We ran MS-B86bl on Co4PtNi (space group P-6m2) and found that its magnetic moment per atom is 1.4 μB per atom.